Calculated properties

## KLi3 (space group Fm-3m)
SCAN results
remark: doubtful: the cell and its end members may not have kept one structure
alloy formation energy referenced to the Im-3m phases of potassium and lithium: 159.4 meV/atom